Computed values

compound & symmetry & system & theory & remark & result \\
\hline
ordered W$_{0.5}$Mo$_{0.5}$Ru$_3$ (10-11) surface & P-3m1, no. 164 & film 8.3 angstroms in thickness & HSEsol & - & DOS near E$_F$ (about ±0.2 eV) 0.698 states/eV per atom \\
VNiGe (1 1 0) surface & Pnma, no. 62 & film 7.7 angstroms in thickness & r²SCAN & - & DOS near E$_F$ (about ±0.2 eV) 0.875 states/eV per atom \\
CaY$_2$Ru & P4/mmm, no. 123 & - & rev-vdW-DF2 & - & DOS near E$_F$ (about ±0.2 eV) 0.721 states/eV per atom \\
Zr3Se4 & - & (001) film, about 12 Å thick, with Te for the outermost Se & r²SCAN & - & DOS near E$_F$ (about ±0.2 eV) 0.378 states/eV per atom \\
Ti3CoS6 & R-3 & (11-20) surface, 8.6 Å film & r²SCAN & doubtful & DOS near E$_F$ (about ±0.2 eV) 0.336 states/eV per atom; spin polarization ratio near the Fermi energy -56.41 %; largest local magnetic moment (spin contribution) 1.809 μB \\
Ta$_4$MoVC$_6$ (1 1 0) surface & C2/m, no. 12 & film 8.8 angstroms in thickness & SG4 & - & DOS near E$_F$ (about ±0.2 eV) 0.493 states/eV per atom \\
Au$_2$Cu$_{13}$ (0 0 1) surface & P-1, no. 2 & film 11.0 angstroms in thickness & PBEsol & - & DOS near E$_F$ (about ±0.2 eV) 0.325 states/eV per atom \\
Hf$_5$NbFe$_4$ (1 1 0) surface & P4/mmm, no. 123 & film 8.8 angstroms in thickness & PBEsol & - & DOS near E$_F$ (about ±0.2 eV) 0.962 states/eV per atom \\
Nb3Ru & Cmcm & (010) surface, 9.0 Å film & r²SCAN & - & DOS near E$_F$ (about ±0.2 eV) 1.022 states/eV per atom \\
YSc$_2$Pd$_3$ (1 1 0) surface & P4/mmm, no. 123 & film 4.7 angstroms in thickness & HSEsol & - & DOS near E$_F$ (about ±0.2 eV) 0.504 states/eV per atom \\
CrMnAl & I4mm & (100) surface, 5.7 Å film & PBEsol & doubtful: the cell's symmetry or starting geometry may have kept it from a lower structure & DOS near E$_F$ (about ±0.2 eV) 0.719 states/eV per atom; spin polarization ratio near the Fermi energy -3.27 %; largest local magnetic moment (spin contribution) 1.487 μB \\
MgHfBi & P4/nmm, no. 129 & - & HISS+SOC & - & DOS near E$_F$ (about ±0.2 eV) 0.279 states/eV per atom \\
LaYAu$_4$ & P4/mmm, no. 123 & - & LDA & - & DOS near E$_F$ (about ±0.2 eV) 0.476 states/eV per atom \\
Ca$_3$Pd$_2$Ga$_3$Ge (10-10) surface & P-62m, no. 189 & film 12.6 angstroms in thickness & PBEsol & - & DOS near E$_F$ (about ±0.2 eV) 0.412 states/eV per atom \\
Ta3Mo & C2/m & (100) surface, 9.2 Å film & PBEsol & - & DOS near E$_F$ (about ±0.2 eV) 0.943 states/eV per atom \\
Ni$_3$Ge (1 0 0) surface & I4/mmm, no. 139 & film 3.6 angstroms in thickness & LDA & doubtful & DOS near E$_F$ (about ±0.2 eV) 1.188 states/eV per atom \\
La$_5$AgZn$_4$ & - & thin film exposing the (110) face, thickness of about 8 Å, with substitution of the outermost Ag by Au & SOGGA & - & DOS near E$_F$ (about ±0.2 eV) 0.951 states/eV per atom \\
LaAlGe (lanthanum aluminum germanide) & - & thin film exposing the (110) face, thickness of about 8 Å, with substitution of the outermost Al by Zn & PBEsol & - & DOS near E$_F$ (about ±0.2 eV) 0.588 states/eV per atom \\
UFeAs$_2$ (1 0 0) surface & P4/nmm, no. 129 & film 5.9 angstroms in thickness & PBEsol & - & DOS near E$_F$ (about ±0.2 eV) 1.750 states/eV per atom; spin polarization ratio near the Fermi energy 58.03 % \\
LaNiSnSi (0 0 1) surface & Cmcm, no. 63 & film 4.3 angstroms in thickness & r²SCAN & - & DOS near E$_F$ (about ±0.2 eV) 0.943 states/eV per atom \\
Hf$_2$NbGe (1 1 0) surface & P4/mmm, no. 123 & film 9.8 angstroms in thickness & r²SCAN & - & DOS near E$_F$ (about ±0.2 eV) 0.763 states/eV per atom \\
ZrTi$_6$Ge$_4$ (0001) surface & R-3m, no. 166 & film 21.1 angstroms in thickness & HSE12s & - & DOS near E$_F$ (about ±0.2 eV) 0.746 states/eV per atom \\
YbAg$_2$Si$_2$ & I4/mmm, no. 139 & - & HSE06 & - & DOS near E$_F$ (about ±0.2 eV) 0.246 states/eV per atom \\
Fe2Ni5 & C2/m & (100) surface, 10.0 Å film & PBEsol & - & DOS near E$_F$ (about ±0.2 eV) 1.129 states/eV per atom; spin polarization ratio near the Fermi energy -67.92 %; largest local magnetic moment (spin contribution) 2.736 μB \\